Simulation summary

We ran hybrid DFT (HSE06) on monoclinic InVO₄ (C2/m, no. 12) and found that its energy of formation is -2.11 eV/atom.